MgSeO<sub>4</sub> [No. 63] by DFT-HSE06 -> calculated VBM–CBM gap 5.34 eV